Simulation summary

CH4 adsorbed on bare β-Si3N4(0001), coverage 0.67 per nm², intact by ωB97M-V//r2SCAN+rVV10 (remark: not checked against measurements; the surface is metastable, as it has a lower form; at best metastable, as a reacted form is lower in r2SCAN+rVV10) -> E_ads (negative for stable adsorption) -0.41 eV